{"compound": "MoW5", "space_group": "C2/m, monoclinic", "method": "HSEsol", "calculated band gap [eV]": 0.00}
{"compound": "AgCdAsS4", "space_group": "I-4", "method": "GW (G₀W₀@r²SCAN)", "calculated band gap [eV]": 2.62}